| Crystal | Symmetry | Functional | Average electron effective mass [m_e] |
|---|---|---|---|
| NaZnAsO4 | I-4 | LDA | 0.43 |